formula  symmetry  case  functional  remark  highest Γ-point phonon frequency [cm^-1]
Sc2Ba3S6  I4/mmm  on the lattice of Ba3Lu2S6  r2SCAN meta-GGA  without LO-TO splitting  409
InGa5Sb6  P3m1  -1% biaxial strain in the (10-10) plane  PET-OMat-S (machine-learned potential)  without LO-TO splitting  210
ZnBe3S2Se2  R3m  -  r2SCAN meta-GGA  without LO-TO splitting  612
Ba2PdCuSb2  P-6m2  -  PET-OMAD-S (machine-learned potential)  without LO-TO splitting  190
AlCuNi  Cmcm  -  r2SCAN meta-GGA  without LO-TO splitting  347
TaLuGe4  Amm2  -  r2SCAN meta-GGA  without LO-TO splitting  237
rock-salt BaTe  -  -  PET-OMat-S (machine-learned potential)  without LO-TO splitting  87
α-SnSe  Pnma  +6.75% shear strain between [010] and [100]  r2SCAN+rVV10  without LO-TO splitting  195
Pt2KAs2  I4/mmm  on the lattice of KCo2As2  PET-OMat-S (machine-learned potential)  without LO-TO splitting  251
PbSn4S2Se3  Imm2  at 1 GPa  r2SCAN meta-GGA  without LO-TO splitting  205
GaSrN  P4/nmm  -2% uniaxial strain along [100]  DFT (PBEsol)  without LO-TO splitting  678
Zn2Mg2Ba  Cmmm  -  r2SCAN meta-GGA  without LO-TO splitting  211